Computed values

When interstitial H in amorphous In-Ti oxide (In:Ti = 5:1) (155-atom sample no. 2, Fermi level at the conduction band minimum, against ½H2) is calculated with DD-PBE0 (remark: a learned potential made the glass; not checked against measurements), the formation energy at the most stable site (charge +1) is -1.01 eV, the formation energy at the most stable site (charge -1, counting only the hydride at -1) is 0.40 eV and the formation energy at the most stable site (charge -1, as a hydroxyl beside two trapped electrons) is -0.64 eV.

We ran HISS on a-In-Ga-Zn-O (In:Ga:Zn = 2:2:1) containing an H_i defect (168-atom supercell, sample 6, EF at the CBM, referenced to ½H2) (remark: a learned potential made the glass; not checked against measurements; includes a lasting rearrangement of the glass) and found that its formation energy at the most stable site (charge -1, as a hydroxyl beside two trapped electrons) is -0.37 eV.

When interstitial H in amorphous In2O3 (in cells of 150 atoms) (150-atom sample no. 2, Fermi level at the conduction band minimum, against ½H2) is calculated with HISS (remark: a learned potential made the glass; not checked against measurements), the formation energy at the most stable site (charge +1) is -1.49 eV, the formation energy at the most stable site (charge -1, counting only the hydride at -1) is 0.78 eV and the formation energy at the most stable site (charge -1, as a hydroxyl beside two trapped electrons) is 0.61 eV.

We ran HISS on a-In-Ga-Zn-O (In:Ga:Zn = 3:2:1) containing an H_i defect (174-atom supercell, sample 2, EF at the CBM, referenced to ½H2) (remark: a learned potential made the glass; not checked against measurements) and found that its formation energy at the most stable site (charge +1) is -0.91 eV.

When interstitial H in amorphous In-Sn oxide (In:Sn = 5:1) (155-atom sample no. 6, Fermi level at the conduction band minimum, against ½H2) is calculated with HSE06 (relaxed in HSE06) (remark: a learned potential made the glass; not checked against measurements; includes a lasting rearrangement of the glass), the formation energy at the most stable site (charge -1, as a hydroxyl beside two trapped electrons) is 0.89 eV.

When oxygen vacancy in amorphous In–Ga–O (In:Ga = 3:1) (180-atom supercell, sample 4, EF at the CBM, referenced to ½O2) is calculated with HISS (remark: a learned potential made the glass; not checked against measurements), the formation energy at the most stable site (charge +2) is 1.96 eV.

We ran r²SCAN on interstitial hydrogen in amorphous indium silicon oxide (In:Si = 14:1) (152-atom supercell, sample 3, EF at the CBM, referenced to ½H2) (remark: a learned potential made the glass; not checked against measurements) and found that its formation energy at the most stable site (charge +1) is -1.67 eV and its formation energy at the most stable site (charge -1, counting only the hydride at -1) is 0.81 eV.

We ran DD-PBE0 on oxygen vacancy (V_O) in amorphous indium gallium zinc oxide with In:Ga:Zn = 1:1:2 (162-atom supercell, sample 8, EF at the CBM, referenced to ½O2) (remark: a learned potential made the glass; not checked against measurements; corrected for the glass's own relaxation) and found that its formation energy at the most stable site (charge +2) is 3.14 eV.